r2SCAN run on La2Pt8B (Amm2, orthorhombic) finished: modulus of the boron nuclear quadrupole coupling e²Qq/h = 1.22 MHz, highest zero-field quadrupole resonance frequency of the B nuclei = 0.631 MHz
r²SCAN+rVV10 run on Pd3P2Se6S2 (P-3m1) finished: modulus of the sulfur nuclear quadrupole coupling e²Qq/h = 24.8 MHz, highest zero-field quadrupole resonance frequency of the S nuclei = 12.4 MHz
r²SCAN+rVV10 run on C30H32N4O2S2 (P-1, triclinic) finished: modulus of the sulfur nuclear quadrupole coupling e²Qq/h = 34.1 MHz, highest zero-field quadrupole resonance frequency of the S nuclei = 18.8 MHz
r²SCAN+rVV10 run on CsCuPuS3 (Cmcm, orthorhombic) finished: modulus of the copper nuclear quadrupole coupling e²Qq/h = 2.69 MHz, highest zero-field quadrupole resonance frequency of the Cu nuclei = 1.41 MHz
r²SCAN+rVV10 run on MnTh2Se5 (C2/c) finished: modulus of the thorium nuclear quadrupole coupling e²Qq/h = 1182 MHz, highest zero-field quadrupole resonance frequency of the Th nuclei = 333 MHz
r²SCAN+rVV10 run on Y3InO (Ama2, orthorhombic) finished: modulus of the oxygen nuclear quadrupole coupling e²Qq/h = 0.950 MHz, highest zero-field quadrupole resonance frequency of the O nuclei = 0.285 MHz
r2SCAN run on CoNiB (Fdd2, orthorhombic) finished: modulus of the nickel nuclear quadrupole coupling e²Qq/h = 4.16 MHz, highest zero-field quadrupole resonance frequency of the Ni nuclei = 2.36 MHz, B-site V_zz = 0.42 ×10²¹ V/m², electric field gradient asymmetry η at the boron nucleus = 0.95, modulus of the boron nuclear quadrupole coupling e²Qq/h = 0.413 MHz, highest zero-field quadrupole resonance frequency of the B nuclei = 0.236 MHz
r2SCAN run on RbMnRu2O8 (P-1, triclinic) finished: modulus of the manganese nuclear quadrupole coupling e²Qq/h = 24.5 MHz, highest zero-field quadrupole resonance frequency of the Mn nuclei = 7.00 MHz, Ru-site V_zz = 6.77 ×10²¹ V/m², electric field gradient asymmetry η at the ruthenium nucleus = 0.58, modulus of the ruthenium nuclear quadrupole coupling e²Qq/h = 75.3 MHz, highest zero-field quadrupole resonance frequency of the Ru nuclei = 21.3 MHz
r2SCAN run on Ca2HfH8 (Imm2, orthorhombic) finished: modulus of the hafnium nuclear quadrupole coupling e²Qq/h = 2353 MHz, highest zero-field quadrupole resonance frequency of the Hf nuclei = 503 MHz
r²SCAN+rVV10 run on Sr2GaAlSe5 (Cmc2_1, orthorhombic) finished: modulus of the aluminum nuclear quadrupole coupling e²Qq/h = 2.52 MHz, highest zero-field quadrupole resonance frequency of the Al nuclei = 0.712 MHz
r²SCAN+rVV10 run on CuAu-ordered CuInSe2 finished: modulus of the indium nuclear quadrupole coupling e²Qq/h = 13.3 MHz, highest zero-field quadrupole resonance frequency of the In nuclei = 2.22 MHz, Se-site V_zz = -15.1 ×10²¹ V/m², electric field gradient asymmetry η at the selenium nucleus = 0.51
r2SCAN run on K3LiCr2O8 (P-3m1, trigonal) finished: modulus of the chromium nuclear quadrupole coupling e²Qq/h = 5.93 MHz, highest zero-field quadrupole resonance frequency of the Cr nuclei = 2.97 MHz
r²SCAN+rVV10 run on BaAg2SiTe2S2 (C2) finished: modulus of the sulfur nuclear quadrupole coupling e²Qq/h = 16.1 MHz, highest zero-field quadrupole resonance frequency of the S nuclei = 8.96 MHz
r2SCAN run on Ca3HfZr2As6 (C2/m, monoclinic) finished: modulus of the zirconium nuclear quadrupole coupling e²Qq/h = 8.43 MHz, highest zero-field quadrupole resonance frequency of the Zr nuclei = 2.53 MHz
r²SCAN+rVV10 run on C10H10FNO3S (P-1, triclinic) finished: modulus of the sulfur nuclear quadrupole coupling e²Qq/h = 34.1 MHz, highest zero-field quadrupole resonance frequency of the S nuclei = 17.4 MHz, F-site V_zz = 27.5 ×10²¹ V/m², electric field gradient asymmetry η at the fluorine nucleus = 0.13
r2SCAN run on K2LiSbO4 (I-4) finished: modulus of the antimony nuclear quadrupole coupling e²Qq/h = 48.5 MHz, highest zero-field quadrupole resonance frequency of the Sb nuclei = 14.6 MHz, O-site V_zz = 11.3 ×10²¹ V/m², electric field gradient asymmetry η at the oxygen nucleus = 0.17, modulus of the oxygen nuclear quadrupole coupling e²Qq/h = 6.97 MHz, highest zero-field quadrupole resonance frequency of the O nuclei = 2.08 MHz
r2SCAN run on NbMo (Imma) finished: modulus of the molybdenum nuclear quadrupole coupling e²Qq/h = 0.816 MHz, highest zero-field quadrupole resonance frequency of the Mo nuclei = 0.244 MHz
r2SCAN run on CuGaAl4Se8 (P-42m, tetragonal) finished: modulus of the gallium nuclear quadrupole coupling e²Qq/h = 2.48 MHz, highest zero-field quadrupole resonance frequency of the Ga nuclei = 1.24 MHz, Al-site V_zz = -1.82 ×10²¹ V/m², electric field gradient asymmetry η at the aluminum nucleus = 0.46, modulus of the aluminum nuclear quadrupole coupling e²Qq/h = 6.44 MHz, highest zero-field quadrupole resonance frequency of the Al nuclei = 1.86 MHz
r2SCAN run on AuZn2Ga (P2_1/m, monoclinic) finished: modulus of the gallium nuclear quadrupole coupling e²Qq/h = 27.5 MHz, highest zero-field quadrupole resonance frequency of the Ga nuclei = 15.1 MHz
r2SCAN run on La2Mn2Cu15 (R-3m, rhombohedral) finished: modulus of the manganese nuclear quadrupole coupling e²Qq/h = 31.7 MHz, highest zero-field quadrupole resonance frequency of the Mn nuclei = 9.51 MHz
r2SCAN run on ScMn6Si6 (P6/mmm, hexagonal) finished: modulus of the manganese nuclear quadrupole coupling e²Qq/h = 49.0 MHz, highest zero-field quadrupole resonance frequency of the Mn nuclei = 13.7 MHz
r2SCAN run on Ba3Sr3AgIn2 (P-62m, hexagonal) finished: modulus of the strontium nuclear quadrupole coupling e²Qq/h = 49.0 MHz, highest zero-field quadrupole resonance frequency of the Sr nuclei = 8.14 MHz, Ag-site V_zz = 14.0 ×10²¹ V/m², electric field gradient asymmetry η at the silver nucleus = 0.00, In-site V_zz = 15.5 ×10²¹ V/m², electric field gradient asymmetry η at the indium nucleus = 0.00
r²SCAN+rVV10 run on LaOI (P4/nmm, tetragonal) finished: modulus of the oxygen nuclear quadrupole coupling e²Qq/h = 0.231 MHz, highest zero-field quadrupole resonance frequency of the O nuclei = 0.069 MHz, I-site V_zz = -4.01 ×10²¹ V/m², electric field gradient asymmetry η at the iodine nucleus = 0.00, modulus of the iodine nuclear quadrupole coupling e²Qq/h = 66.7 MHz, highest zero-field quadrupole resonance frequency of the I nuclei = 20.0 MHz
r2SCAN run on Cr2AsN (Pmmn, orthorhombic) finished: modulus of the arsenic nuclear quadrupole coupling e²Qq/h = 30.8 MHz, highest zero-field quadrupole resonance frequency of the As nuclei = 16.1 MHz, N-site V_zz = -1.39 ×10²¹ V/m², electric field gradient asymmetry η at the nitrogen nucleus = 0.11, modulus of the nitrogen nuclear quadrupole coupling e²Qq/h = 0.689 MHz, highest zero-field quadrupole resonance frequency of the N nuclei = 0.536 MHz